At the r²SCAN+rVV10 level, Ta(110) (Im-3m)/ZrOS(110) (P213) shows a minimum atom–atom distance between film and substrate of 2.14 Å and an interface dipole of 0.787 eV.
At the r²SCAN+rVV10 level, MnSb(10-10) (P63/mmc)/ZnSiAs2(101) (I-42d) shows a minimum atom–atom distance between film and substrate of 2.50 Å and an interface dipole of 0.276 eV.
At the r²SCAN+rVV10 level, TaO2(110) (P42/mnm)/BaTe2(100) (I4/mcm) shows a minimum atom–atom distance between film and substrate of 2.65 Å and an interface dipole of -0.171 eV.
According to r²SCAN+rVV10, CuInTe2(001) (I-42d)/Ge(100) (Fd-3m) has a minimum atom–atom distance between film and substrate of 2.39 Å.
According to r²SCAN+rVV10, CaWO4(001) (I41/a)/Cu2ZnSnS4(100) (I-4) has a minimum atom–atom distance between film and substrate of 1.96 Å.
At the r²SCAN+rVV10 level, Ag(100) (Fm-3m)/AgCl(100) (Fm-3m) shows a minimum atom–atom distance between film and substrate of 2.76 Å and an interface dipole of -0.536 eV.
At the r²SCAN+rVV10 level, IrO2(100) (P42/mnm)/AlN(11-20) (P63mc), lattice match 2 shows a minimum atom–atom distance between film and substrate of 1.52 Å and an interface dipole of 1.30 eV.
According to r²SCAN+rVV10, Cmcm NiB(010) on R-3m B6P(10-11) has a minimum atom–atom distance between film and substrate of 2.08 Å and an interface dipole of -0.635 eV.
At the r²SCAN+rVV10 level, Ti5Si4(100) (P41212)/K2PtCl6(111) (Fm-3m) shows a minimum atom–atom distance between film and substrate of 2.36 Å and an interface dipole of -0.827 eV.
According to r²SCAN+rVV10, ScGe(010) (Cmcm)/GdScO3(100) (Pnma), lattice match 3 has a minimum atom–atom distance between film and substrate of 2.03 Å and an interface dipole of -0.120 eV.
According to r²SCAN+rVV10, C(0001) (P63/mmc)/NaErS2(0001) (R-3m) has a minimum atom–atom distance between film and substrate of 2.78 Å and an interface dipole of 1.36 eV.
At the r²SCAN+rVV10 level, Fe(110) (Im-3m)/CuInSe2(110) (I-42d) shows a minimum atom–atom distance between film and substrate of 2.40 Å and an interface dipole of 0.374 eV.
According to r²SCAN+rVV10, ZrH2(112) (I4/mmm)/ZrO2(100) (Pca21) has a minimum atom–atom distance between film and substrate of 2.11 Å and an interface dipole of -0.867 eV.
At the r²SCAN+rVV10 level, WSi2(001) (I4/mmm)/AgLaOS(001) (P4/nmm) shows a minimum atom–atom distance between film and substrate of 2.18 Å.
According to r²SCAN+rVV10, TiSi2(111) (Fddd)/Si3N4(10-10) (P63/m), lattice match 2 has a minimum atom–atom distance between film and substrate of 1.73 Å and an interface dipole of -0.492 eV.
According to r²SCAN+rVV10, Pt(110) (Fm-3m)/ScAlN2(110) (Pmc21) [wurtzite (10-10)] has a minimum atom–atom distance between film and substrate of 2.08 Å and an interface dipole of 1.82 eV.